Relaxed structures from a DFT study of Pd on Zn's site in MgZn7Se8 (F-43m)

They can include metastable forms and reference structures, such as a clean host or a free molecule. Learned potentials proposed many of the starting structures, and made any amorphous part.

A periodic cell (Mg4PdSe32Zn27, charge +4, atomic moments summing to 1.5 μB), relaxed in r2SCAN:
64
Lattice="0 11.4043 0 -11.4043 0 0 0 0 11.4043" pbc="T T T"
Se -4.285 1.422 1.415
Se -7.13 4.257 1.445
Se -1.465 4.308 1.389
Se -9.978 7.131 1.421
Se -7.142 9.972 1.422
Se -9.89 1.49 1.494
Se -4.228 7.189 1.46
Se -1.452 9.951 1.455
Zn -5.697 2.862 2.838
Pd -0.005 2.894 2.814
Zn -8.517 5.731 2.798
Zn -0.024 8.547 2.842
Zn -2.885 11.375 2.81
Zn -2.895 5.738 2.903
Zn -5.714 8.549 2.88
Zn -8.511 11.361 2.926
Se -7.134 1.47 4.235
Se -9.887 4.209 4.217
Se -1.455 7.169 4.236
Se -4.223 9.946 4.242
Se -1.414 1.44 4.265
Se -4.285 4.285 4.28
Se -7.137 7.124 4.289
Se -9.98 9.965 4.272
Zn -8.509 2.78 5.748
Zn -2.889 2.888 5.733
Zn -5.71 5.707 5.729
Mg -0.015 5.706 5.697
Zn -8.563 8.545 5.733
Zn -2.857 8.542 5.71
Zn -11.376 11.37 5.736
Mg -5.693 11.396 5.711
Se -9.979 1.43 7.14
Se -1.448 4.244 7.149
Se -7.139 4.284 7.135
Se -4.276 7.137 7.129
Se -1.432 9.988 7.119
Se -4.226 1.46 7.166
Se -9.946 7.156 7.162
Se -7.165 9.949 7.158
Zn -2.847 5.706 8.527
Zn -5.721 8.552 8.55
Zn -0.005 8.561 8.548
Zn -5.715 2.825 8.562
Zn -0.024 2.857 8.552
Zn -8.563 5.725 8.571
Zn -8.567 11.374 8.559
Zn -2.862 11.39 8.567
Se -1.455 1.464 9.933
Se -4.226 4.246 9.917
Se -7.157 7.17 9.94
Se -7.139 1.414 9.983
Se -9.979 4.279 9.974
Se -1.435 7.138 9.966
Se -9.95 9.95 9.951
Se -4.284 9.976 9.971
Mg -0.02 0.007 11.403
Zn -2.896 2.796 11.363
Zn -8.518 2.904 11.375
Zn -11.395 5.739 11.366
Mg -5.683 5.719 11.387
Zn -8.567 8.542 11.379
Zn -2.854 8.571 11.393
Zn -5.717 11.378 11.401

A periodic cell (Mg4PdSe32Zn27, charge -2), relaxed in r2SCAN with forces of up to 0.15 eV/Å left:
64
Lattice="0 11.4043 0 -11.4043 0 0 0 0 11.4043" pbc="T T T"
Zn -0.063 5.675 0.028
Zn -8.634 8.588 0.008
Zn -5.707 11.394 0.011
Mg -0.079 0.223 0.218
Se -9.654 1.377 1.373
Se -4.28 1.427 1.408
Se -1.474 4.28 1.372
Se -9.985 7.106 1.434
Se -7.085 9.912 1.417
Se -7.125 4.289 1.472
Se -4.245 7.167 1.453
Se -1.477 9.921 1.474
Pd -0.189 2.413 2.472
Zn -2.823 5.67 2.795
Zn -2.831 0.024 2.875
Zn -5.692 2.85 2.854
Zn -8.611 5.638 2.939
Zn -11.395 8.538 2.864
Zn -5.699 8.513 2.876
Zn -8.461 11.373 2.862
Se -10.022 4.141 4.152
Se -1.454 7.141 4.245
Se -4.266 9.927 4.245
Se -1.474 1.37 4.318
Se -7.121 1.464 4.283
Se -4.259 4.282 4.278
Se -7.146 7.128 4.295
Se -9.966 9.989 4.274
Zn -8.621 2.9 5.641
Mg -11.335 5.647 5.638
Zn -0.042 0.019 5.691
Zn -2.826 2.808 5.686
Zn -5.719 5.68 5.688
Zn -2.852 8.541 5.679
Zn -8.583 8.55 5.716
Mg -5.69 11.393 5.728
Se -9.981 1.427 7.126
Se -7.154 4.279 7.116
Se -1.454 4.263 7.139
Se -4.3 7.134 7.109
Se -1.429 9.953 7.125
Se -4.239 1.456 7.175
Se -9.974 7.166 7.174
Se -7.193 9.95 7.178
Zn -5.726 2.84 8.515
Zn -0.008 2.858 8.539
Zn -2.852 5.709 8.523
Zn -2.834 11.394 8.548
Zn -8.582 5.695 8.552
Zn -5.73 8.548 8.55
Zn -0.007 8.583 8.588
Zn -8.612 11.393 8.594
Se -7.091 1.409 9.938
Se -1.49 1.486 9.928
Se -4.295 4.275 9.889
Se -7.211 7.189 9.945
Se -9.982 4.276 9.986
Se -1.438 7.134 9.959
Se -10.049 10.019 10.017
Se -4.279 9.973 9.966
Zn -8.473 2.876 11.379
Zn -2.88 2.916 11.384
Mg -5.711 5.738 11.388
Zn -2.851 8.547 11.399

A periodic cell (Mg4PdSe32Zn27, charge -1, atomic moments summing to 0.8 μB), relaxed in r2SCAN with forces of up to 0.12 eV/Å left:
64
Lattice="0 11.4043 0 -11.4043 0 0 0 0 11.4043" pbc="T T T"
Mg -11.376 0.058 0.05
Zn -8.525 2.832 0.007
Zn -5.71 11.398 0.004
Se -1.519 4.364 1.345
Se -4.278 1.416 1.41
Se -7.124 4.257 1.436
Se -9.986 7.115 1.419
Se -4.265 7.206 1.435
Se -7.126 9.952 1.409
Se -9.843 1.458 1.475
Se -1.457 9.968 1.464
Zn -5.696 2.841 2.839
Pd -0.049 2.842 2.818
Zn -8.546 5.679 2.845
Zn -2.892 5.712 2.811
Zn -0.006 8.549 2.843
Zn -8.52 11.388 2.848
Zn -5.732 8.537 2.858
Zn -2.875 11.401 2.891
Se -7.12 1.435 4.25
Se -9.874 4.208 4.214
Se -1.462 7.143 4.225
Se -4.265 9.904 4.248
Se -1.505 1.361 4.346
Se -4.286 4.277 4.271
Se -7.141 7.123 4.279
Se -9.978 9.975 4.268
Mg -11.386 5.639 5.633
Zn -8.542 2.829 5.681
Zn -2.883 2.812 5.704
Zn -5.72 5.683 5.691
Zn -8.584 8.534 5.7
Zn -2.846 8.525 5.694
Mg -5.686 11.38 5.72
Zn -0.036 11.4 5.69
Se -9.979 1.415 7.119
Se -1.46 4.232 7.138
Se -7.14 4.271 7.125
Se -9.974 7.136 7.145
Se -4.292 7.121 7.115
Se -1.438 9.962 7.13
Se -4.256 1.438 7.197
Se -7.186 9.933 7.157
Zn -5.733 2.834 8.544
Zn -0.006 2.84 8.545
Zn -8.585 5.68 8.547
Zn -2.849 5.695 8.525
Zn -5.727 8.54 8.543
Zn -0.026 8.537 8.54
Zn -8.583 11.386 8.558
Zn -2.835 11.394 8.578
Se -4.274 4.252 9.897
Se -7.193 7.161 9.928
Se -9.981 9.941 9.949
Se -7.129 1.405 9.961
Se -1.463 1.47 9.962
Se -9.98 4.259 9.982
Se -1.446 7.14 9.956
Se -4.294 9.973 9.967
Zn -2.886 2.893 11.396
Mg -5.694 5.726 11.376
Zn -0.036 5.694 11.393
Zn -8.585 8.544 11.403
Zn -2.839 8.583 11.399

A periodic cell (Mg4PdSe32Zn27, charge +1, atomic moments summing to 0.8 μB), relaxed in r2SCAN with forces of up to 0.14 eV/Å left:
64
Lattice="0 11.4043 0 -11.4043 0 0 0 0 11.4043" pbc="T T T"
Mg -0.006 0.05 0.013
Zn -8.58 8.554 0.002
Zn -2.824 8.58 0.024
Zn -5.699 11.389 0.009
Se -4.278 1.425 1.422
Se -9.802 1.551 1.375
Se -1.426 4.239 1.413
Se -7.098 4.288 1.428
Se -9.983 7.12 1.428
Se -7.143 9.981 1.426
Se -4.211 7.176 1.474
Se -1.444 9.994 1.479
Pd -11.39 2.722 2.838
Zn -5.685 2.874 2.834
Zn -8.526 5.699 2.809
Zn -11.39 8.575 2.837
Zn -8.531 0.02 2.887
Zn -2.888 0.002 2.875
Zn -2.855 5.689 2.886
Zn -5.719 8.54 2.871
Se -7.119 1.47 4.24
Se -9.894 4.181 4.203
Se -1.429 7.157 4.217
Se -4.288 4.289 4.291
Se -7.161 7.13 4.277
Se -4.241 9.916 4.255
Se -9.995 10.026 4.265
Se -1.533 1.457 4.37
Zn -0.026 0.019 5.725
Zn -8.514 2.804 5.732
Zn -5.707 5.737 5.702
Mg -0.011 5.664 5.671
Zn -2.832 8.522 5.7
Zn -8.584 8.579 5.692
Mg -5.691 11.389 5.708
Zn -2.937 2.879 5.799
Se -9.976 1.426 7.133
Se -7.127 4.295 7.115
Se -4.277 7.142 7.133
Se -9.968 7.166 7.128
Se -1.433 9.972 7.128
Se -4.276 1.441 7.215
Se -1.459 4.255 7.17
Se -7.178 9.946 7.15
Zn -11.391 2.872 8.547
Zn -8.553 5.742 8.52
Zn -5.713 8.573 8.549
Zn -5.717 2.866 8.57
Zn -2.832 5.735 8.554
Zn -0.019 8.548 8.563
Zn -8.57 11.382 8.555
Zn -2.854 11.38 8.575
Se -1.45 1.472 9.924
Se -9.954 4.307 9.942
Se -4.229 4.266 9.932
Se -7.175 7.189 9.933
Se -7.115 1.406 9.962
Se -1.415 7.129 10.009
Se -9.963 9.957 9.962
Se -4.274 9.966 9.995
Zn -8.443 2.949 11.308
Zn -2.881 2.818 11.369
Zn -11.384 5.679 11.4
Mg -5.666 5.763 11.375

A periodic cell (Mg4PdSe32Zn27, charge +1, atomic moments summing to 2.3 μB), relaxed in r2SCAN with forces of up to 0.13 eV/Å left:
64
Lattice="0 11.4043 0 -11.4043 0 0 0 0 11.4043" pbc="T T T"
Se -4.288 1.421 1.416
Se -1.477 4.32 1.382
Se -9.982 7.128 1.427
Se -7.133 9.967 1.416
Se -9.896 1.437 1.45
Se -7.15 4.252 1.45
Se -4.245 7.18 1.455
Se -1.451 9.947 1.454
Zn -5.698 2.86 2.842
Pd -0.009 2.876 2.831
Zn -8.522 5.729 2.823
Zn -0.007 8.551 2.848
Zn -2.872 11.381 2.817
Zn -2.888 5.732 2.883
Zn -5.704 8.559 2.872
Zn -8.519 11.37 2.891
Se -7.144 1.462 4.24
Se -1.459 7.165 4.238
Se -4.226 9.946 4.249
Se -1.435 1.414 4.288
Se -9.893 4.255 4.268
Se -4.288 4.285 4.281
Se -7.133 7.135 4.287
Se -9.974 9.967 4.273
Zn -8.518 2.811 5.736
Zn -2.871 2.885 5.726
Zn -5.708 5.713 5.717
Mg -0.015 5.715 5.707
Zn -2.851 8.542 5.714
Zn -8.558 8.554 5.725
Zn -11.365 11.381 5.724
Mg -5.69 11.4 5.705
Se -9.974 1.429 7.138
Se -7.132 4.286 7.138
Se -4.281 7.136 7.132
Se -1.429 9.988 7.117
Se -4.226 1.452 7.16
Se -1.452 4.248 7.16
Se -9.951 7.162 7.164
Se -7.158 9.95 7.157
Zn -5.703 2.83 8.545
Zn -2.851 5.709 8.54
Zn -0.011 8.56 8.545
Zn -0.007 2.853 8.553
Zn -8.568 5.715 8.566
Zn -5.716 8.555 8.552
Zn -8.558 11.381 8.552
Zn -2.852 11.39 8.562
Se -1.46 1.463 9.939
Se -4.245 4.247 9.926
Se -7.165 7.165 9.941
Se -9.952 9.943 9.944
Se -7.133 1.416 9.97
Se -9.982 4.274 9.977
Se -1.435 7.138 9.968
Se -4.281 9.975 9.972
Zn -2.888 2.819 11.373
Zn -8.523 2.879 11.377
Zn -11.388 5.735 11.37
Mg -5.697 5.714 11.392
Zn -8.569 8.541 11.391
Zn -2.85 8.566 11.399
Zn -5.71 11.389 11.392
Mg -0.016 11.4 11.391

A periodic cell (Mg4PdSe32Zn27, charge +3, atomic moments summing to 0.8 μB), relaxed in r2SCAN:
64
Lattice="0 11.4043 0 -11.4043 0 0 0 0 11.4043" pbc="T T T"
Zn -2.833 8.549 0.018
Zn -5.706 11.371 0.002
Mg -0.028 11.396 0
Se -4.284 1.417 1.425
Se -1.458 4.286 1.409
Se -9.976 7.116 1.434
Se -7.137 9.964 1.426
Se -9.894 1.468 1.482
Se -7.14 4.246 1.457
Se -4.234 7.166 1.459
Se -1.441 9.939 1.475
Pd -11.392 2.884 2.824
Zn -5.692 2.856 2.846
Zn -8.509 5.725 2.815
Zn -2.878 11.365 2.817
Zn -2.894 5.732 2.909
Zn -11.399 8.531 2.856
Zn -5.695 8.544 2.882
Zn -8.513 11.36 2.922
Se -7.136 1.462 4.241
Se -9.889 4.223 4.24
Se -1.455 7.161 4.24
Se -1.412 1.442 4.261
Se -4.284 4.277 4.285
Se -7.129 7.121 4.294
Se -4.223 9.936 4.253
Se -9.976 9.964 4.279
Zn -8.512 2.781 5.749
Zn -2.879 2.885 5.742
Zn -5.704 5.7 5.735
Mg -0.027 5.702 5.712
Zn -8.556 8.541 5.733
Zn -2.847 8.534 5.726
Zn -11.365 11.371 5.735
Mg -5.685 11.388 5.717
Se -9.976 1.423 7.142
Se -7.135 4.277 7.144
Se -4.267 7.12 7.146
Se -1.421 9.977 7.129
Se -4.223 1.448 7.17
Se -1.442 4.228 7.168
Se -9.945 7.149 7.168
Se -7.159 9.939 7.169
Zn -11.398 2.847 8.572
Zn -5.694 2.82 8.561
Zn -8.562 5.71 8.578
Zn -2.834 5.685 8.558
Zn -5.708 8.539 8.568
Zn -0.014 8.539 8.567
Zn -8.556 11.374 8.566
Zn -2.848 11.378 8.57
Se -1.455 1.461 9.941
Se -4.235 4.243 9.941
Se -7.165 7.163 9.947
Se -7.13 1.41 9.986
Se -9.974 4.268 9.987
Se -1.428 7.115 9.993
Se -9.946 9.94 9.958
Se -4.268 9.962 9.988
Zn -2.895 2.788 11.369
Zn -8.51 2.888 11.38
Zn -11.368 5.713 11.389
Mg -5.696 5.71 11.396
Zn -8.566 8.529 11.399

A periodic cell (Mg8PdSe64Zn55, atomic moments summing to 1.6 μB), relaxed in r2SCAN:
128
Lattice="-11.4043 0 11.4043 0 11.4043 11.4043 -11.4043 11.4043 0" pbc="T T T"
Mg -5.699 5.694 0.005
Zn -2.826 0.018 2.842
Zn -11.398 8.562 2.842
Zn -5.7 2.851 2.852
Zn -8.555 5.706 2.852
Se -4.274 4.275 4.277
Se -7.128 7.128 4.277
Se -9.976 9.978 4.272
Se -12.813 12.844 4.275
Zn -8.549 2.857 5.697
Zn -2.849 2.853 5.702
Zn -5.701 5.706 5.702
Zn -8.556 8.555 5.702
Mg -17.098 11.402 5.696
Zn -11.413 11.396 5.699
Mg -5.7 11.396 5.708
Zn -8.538 14.239 5.732
Se -7.126 4.276 7.129
Se -4.274 7.128 7.129
Se -12.849 9.964 7.125
Se -9.991 12.815 7.144
Se -9.949 7.159 7.159
Se -7.162 9.941 7.165
Se -15.645 12.862 7.159
Se -12.86 15.647 7.161
Zn -8.544 0.011 8.546
Zn -11.398 2.86 8.55
Zn -5.694 2.857 8.548
Zn -11.416 8.546 8.548
Zn -8.549 5.711 8.55
Zn -2.847 5.706 8.552
Zn -5.699 8.555 8.558
Zn -14.261 11.403 8.553
Zn -8.559 11.392 8.562
Zn -5.668 14.172 8.637
Zn -11.417 14.251 8.561
Zn -8.54 17.08 8.571
Se -7.157 7.159 9.95
Se -9.964 9.934 9.945
Se -15.643 15.648 9.946
Se -9.974 4.282 9.976
Se -12.852 7.119 9.965
Se -15.687 9.964 9.969
Se -4.261 9.975 9.976
Se -18.524 12.834 9.976
Se -7.147 12.794 10.017
Se -12.872 12.855 9.954
Se -9.992 15.666 9.995
Se -12.813 18.534 9.964
Zn -14.228 2.856 11.415
Zn -8.545 2.862 11.399
Zn -11.411 5.71 11.394
Zn -19.95 8.559 11.396
Zn -14.259 8.551 11.402
Zn -8.558 8.553 11.4
Mg -22.791 11.41 11.397
Zn -17.105 11.406 11.402
Mg -11.41 11.398 11.408
Zn -5.684 11.399 11.411
Zn -14.26 14.257 11.408
Zn -8.562 14.25 11.423
Mg -17.098 17.109 11.406
Zn -11.415 17.114 11.416
Zn -14.231 19.964 11.391
Se -12.812 4.28 12.844
Se -9.991 7.131 12.819
Se -18.529 9.977 12.829
Se -7.146 10.011 12.799
Se -15.687 12.835 12.841
Se -4.263 12.834 12.832
Se -12.848 15.684 12.844
Se -9.974 18.536 12.828
Se -15.637 18.578 12.847
Se -15.648 7.156 12.865
Se -12.872 9.942 12.866
Se -21.339 12.872 12.859
Se -9.968 12.864 12.873
Se -7.162 15.645 12.868
Se -18.558 15.652 12.863
Se -12.847 21.359 12.853
Zn -8.54 5.727 14.243
Zn -5.679 8.624 14.187
Zn -19.954 11.412 14.249
Zn -14.252 5.707 14.259
Zn -17.104 8.554 14.255
Zn -11.406 8.554 14.256
Zn -14.257 11.407 14.259
Zn -8.56 11.414 14.256
Zn -22.774 14.276 14.265
Zn -17.116 14.266 14.272
Zn -11.416 14.263 14.265
Zn -14.278 17.128 14.271
Se -7.159 12.861 15.648
Se -9.947 15.649 15.649
Se -12.86 18.566 15.645
Se -18.54 18.654 15.56
Se -15.633 21.368 15.632
Se -12.855 7.153 15.655
Se -15.646 9.941 15.65
Se -9.993 9.991 15.678
Se -12.851 12.843 15.691
Se -18.563 12.853 15.654
Se -21.305 15.657 15.666
Se -15.703 15.699 15.708
Zn -14.25 8.552 17.105
Zn -8.541 8.57 17.085
Zn -11.41 11.418 17.104
Zn -14.282 14.269 17.125
Mg -22.795 17.1 17.11
Pd -17.304 17.098 17.113
Mg -11.408 17.107 17.104
Zn -14.276 19.946 17.087
Se -12.809 9.963 18.529
Se -9.975 12.834 18.529
Se -15.709 18.502 18.507
Se -15.634 12.834 18.581
Se -12.865 15.648 18.565
Se -21.306 18.545 18.552
Se -18.56 21.353 18.559
Se -18.518 15.554 18.662
Zn -14.281 17.096 19.943
Zn -22.771 19.948 19.939
Zn -17.12 19.942 19.945
Zn -14.226 11.395 19.956
Se -12.848 12.865 21.348
Se -21.337 21.353 21.34
Se -15.634 15.631 21.373
Se -18.562 18.556 21.356

A periodic cell (Mg8PdSe64Zn55, charge +2), relaxed in r2SCAN:
128
Lattice="-11.4043 0 11.4043 0 11.4043 11.4043 -11.4043 11.4043 0" pbc="T T T"
Zn -2.827 2.812 0.038
Mg -5.685 5.688 0.035
Zn -8.567 8.574 0.027
Zn -11.421 14.223 2.846
Zn -5.696 2.845 2.867
Zn -8.542 5.696 2.868
Zn -2.849 5.699 2.861
Zn -11.398 8.56 2.86
Zn -5.698 8.551 2.864
Zn -8.559 11.409 2.859
Se -4.274 4.272 4.281
Se -7.126 7.127 4.283
Se -9.975 9.975 4.289
Se -12.845 12.808 4.287
Zn -8.543 2.852 5.702
Zn -2.859 2.851 5.706
Mg -11.39 5.688 5.72
Zn -5.701 5.703 5.704
Mg -0.012 5.693 5.696
Zn -8.548 8.548 5.71
Zn -2.854 8.549 5.7
Zn -11.397 11.412 5.695
Mg -5.699 11.402 5.709
Se -7.128 4.273 7.127
Se -4.276 7.128 7.128
Se -12.838 9.964 7.135
Se -9.951 12.864 7.121
Se -9.945 7.16 7.165
Se -7.16 9.947 7.161
Se -15.649 12.853 7.16
Se -12.867 15.645 7.159
Zn -5.702 2.852 8.541
Zn -8.552 5.701 8.548
Zn -2.859 5.7 8.543
Zn -5.704 8.551 8.548
Zn -8.534 11.423 8.539
Zn -11.407 14.268 8.544
Zn -11.385 2.82 8.567
Zn -17.112 8.547 8.597
Zn -11.386 8.559 8.553
Zn -14.255 11.414 8.553
Zn -14.14 5.656 8.678
Se -7.167 7.162 9.937
Se -9.938 9.975 9.929
Se -12.856 12.868 9.942
Se -15.649 15.642 9.935
Se -9.978 4.263 9.97
Se -12.786 7.153 10.027
Se -15.669 9.977 9.992
Se -4.278 9.979 9.973
Se -18.531 12.809 9.959
Se -7.116 12.863 9.964
Se -9.967 15.681 9.977
Se -12.83 18.527 9.97
Zn -8.576 2.816 11.373
Zn -11.406 5.669 11.405
Mg -5.718 5.689 11.378
Zn -14.253 8.558 11.437
Zn -8.561 8.557 11.374
Zn -2.839 8.57 11.384
Zn -17.127 11.416 11.416
Mg -11.404 11.408 11.404
Zn -5.69 11.411 11.402
Zn -14.263 14.259 11.387
Zn -8.545 14.263 11.423
Zn -11.404 17.14 11.407
Mg -11.403 22.787 11.413
Se -12.827 4.26 12.846
Se -10.029 7.154 12.783
Se -18.531 9.981 12.847
Se -7.147 9.976 12.821
Se -15.691 12.86 12.847
Se -18.599 15.635 12.822
Se -12.841 15.679 12.833
Se -9.976 18.526 12.847
Se -15.66 18.562 12.83
Se -15.64 7.162 12.879
Se -12.875 9.976 12.878
Se -21.351 12.846 12.864
Se -4.276 12.802 12.855
Se -9.954 12.871 12.865
Se -7.155 15.638 12.88
Se -12.869 21.331 12.878
Zn -8.669 5.665 14.136
Zn -5.71 8.541 14.214
Zn -17.16 14.288 14.239
Zn -14.238 17.17 14.214
Zn -11.428 8.561 14.257
Zn -14.273 11.423 14.274
Zn -8.559 11.418 14.258
Zn -11.402 14.267 14.268
Zn -14.266 22.774 14.279
Se -12.862 7.16 15.65
Se -21.371 15.636 15.63
Se -18.639 18.431 15.558
Se -15.647 9.948 15.653
Se -9.983 9.973 15.675
Se -18.559 12.877 15.657
Se -12.855 12.864 15.693
Se -7.16 12.852 15.653
Se -9.942 15.642 15.654
Se -15.728 15.764 15.701
Se -12.856 18.547 15.661
Se -15.677 21.288 15.667
Zn -8.572 8.533 17.098
Zn -11.416 11.418 17.121
Zn -19.939 14.3 17.073
Zn -14.272 14.295 17.139
Pd -17.108 17.283 17.113
Zn -14.25 19.932 17.1
Mg -17.109 22.801 17.111
Se -12.833 9.977 18.529
Se -9.963 12.812 18.529
Se -18.48 15.771 18.523
Se -18.547 21.29 18.55
Se -15.647 12.872 18.569
Se -12.841 15.633 18.589
Se -21.359 18.557 18.562
Se -15.582 18.42 18.664
Zn -19.948 22.782 19.942
Zn -11.41 8.567 19.957
Zn -14.245 11.404 19.964
Zn -17.049 14.286 19.98
Zn -19.978 17.18 20.006
Se -21.344 21.338 21.347
Se -12.854 12.844 21.36
Se -15.613 15.631 21.405
Se -18.555 18.564 21.395

A periodic cell (Mg8PdSe64Zn55, charge -2), relaxed in r2SCAN:
128
Lattice="-11.4043 0 11.4043 0 11.4043 11.4043 -11.4043 11.4043 0" pbc="T T T"
Mg -11.404 11.404 0.002
Se -4.272 4.275 4.276
Se -7.127 7.131 4.276
Se -9.979 9.981 4.275
Se -12.826 12.828 4.275
Zn -5.701 5.704 5.704
Zn -8.56 8.562 5.71
Zn -11.406 11.405 5.719
Zn -14.248 14.251 5.709
Zn -14.281 8.525 5.765
Zn -8.527 14.279 5.761
Se -7.129 4.275 7.133
Se -4.273 7.131 7.131
Se -12.817 9.991 7.137
Se -9.995 12.813 7.141
Se -9.952 7.16 7.161
Se -7.158 9.953 7.162
Se -15.648 12.855 7.16
Se -12.856 15.65 7.162
Zn -14.283 5.762 8.524
Zn -17.047 8.525 8.526
Zn -5.757 14.279 8.53
Zn -8.529 17.053 8.533
Zn -8.56 5.711 8.563
Zn -11.414 8.563 8.564
Zn -5.707 8.562 8.563
Zn -14.247 11.396 8.563
Zn -8.562 11.414 8.565
Zn -17.1 14.25 8.561
Zn -11.397 14.248 8.564
Zn -14.248 17.104 8.561
Se -9.98 4.273 9.984
Se -12.817 7.135 9.991
Se -7.156 7.158 9.956
Se -9.946 9.944 9.951
Se -15.673 9.991 9.992
Se -4.271 9.981 9.984
Se -18.535 12.828 9.983
Se -7.137 12.813 9.998
Se -12.859 12.857 9.95
Se -15.646 15.648 9.953
Se -9.995 15.672 9.999
Se -12.828 18.537 9.984
Zn -11.404 5.724 11.406
Zn -14.245 8.563 11.394
Zn -8.559 8.56 11.418
Zn -17.09 11.406 11.405
Mg -11.402 11.401 11.406
Zn -5.717 11.405 11.409
Zn -14.245 14.247 11.413
Zn -8.56 14.248 11.399
Zn -19.944 14.272 11.422
Mg -17.104 17.104 11.438
Zn -11.406 17.097 11.409
Zn -14.27 19.947 11.425
Se -12.826 4.273 12.83
Se -9.988 7.133 12.821
Se -18.535 9.982 12.831
Se -7.133 9.99 12.821
Se -15.67 12.815 12.816
Se -4.27 12.828 12.83
Se -12.815 15.67 12.819
Se -9.979 18.538 12.831
Se -15.648 7.16 12.855
Se -12.858 9.945 12.862
Se -21.351 12.862 12.863
Se -9.946 12.857 12.863
Se -18.563 15.644 12.882
Se -7.158 15.65 12.859
Se -15.644 18.563 12.881
Se -12.861 21.351 12.866
Zn -14.246 5.711 14.249
Zn -17.099 8.562 14.248
Zn -11.391 8.562 14.249
Zn -14.243 11.415 14.246
Zn -11.41 14.247 14.249
Zn -5.759 8.526 14.284
Zn -19.943 11.424 14.271
Zn -8.558 11.396 14.252
Zn -22.792 14.272 14.27
Zn -17.047 14.284 14.286
Zn -5.706 14.25 14.251
Zn -14.282 17.047 14.286
Zn -8.558 17.104 14.251
Zn -19.927 17.162 14.286
Zn -11.42 19.947 14.274
Zn -14.269 22.795 14.273
Se -15.646 9.953 15.649
Se -12.877 18.565 15.649
Se -15.643 21.332 15.648
Se -12.852 7.159 15.652
Se -9.989 9.991 15.677
Se -12.813 12.815 15.673
Se -18.563 12.878 15.65
Se -7.156 12.856 15.653
Se -21.331 15.644 15.65
Se -9.949 15.649 15.65
Se -15.665 15.665 15.668
Se -18.55 18.551 15.665
Zn -14.282 14.284 17.049
Zn -8.524 8.527 17.053
Zn -14.246 8.562 17.102
Mg -17.104 11.434 17.107
Zn -11.402 11.406 17.093
Zn -8.558 14.25 17.104
Mg -22.774 17.105 17.107
Pd -17.137 17.11 17.119
Mg -11.434 17.105 17.108
Mg -17.104 22.774 17.109
Se -12.827 9.981 18.539
Se -9.98 12.829 18.539
Se -15.667 18.545 18.547
Se -15.646 12.878 18.566
Se -12.878 15.645 18.566
Se -18.562 15.65 18.566
Se -21.334 18.565 18.569
Se -18.566 21.334 18.57
Zn -14.269 11.423 19.946
Zn -11.42 14.273 19.947
Zn -22.792 19.946 19.945
Zn -19.942 22.795 19.946
Se -15.646 15.646 21.334
Se -18.565 18.566 21.338
Se -12.861 12.863 21.354
Se -21.349 21.351 21.353
Zn -14.268 14.273 22.795
Mg -17.104 17.105 22.777
Zn -19.941 19.947 22.795
